Calculations on a pair made of C on the N site and a vacant N site (C_{N}–Vac_{N}) in BN (F-43m) (charge 0, atom: B with 1 C at 1.51 Å and 2 N at 1.52 Å, 1.5 Å from the defect) with r2SCAN ΔSCF (remark: such values missed their lab check, which had only other elements) yield a ΔE_B(B 1s) relative to the perfect crystal of -1.39 eV, an initial-state component of the boron 1s XPS chemical shift, referenced to the defect-free host of -0.72 eV and a screening contribution to the B 1s binding-energy shift with respect to the pristine crystal of -0.67 eV.
Calculations on a pair made of B on the Si site and H in an interstitial position (B_{Si}–H_{i}) in low quartz (SiO2) (charge 0, atom: B with 3 O at 1.37 to 1.38 Å, part of the defect) with PBEsol ΔSCF on r2SCAN geometries (remark: such values missed their lab check, which had only other elements) yield a B 1s core-level binding energy shift relative to substitutional B on the Si site in charge state -1 of 1.42 eV.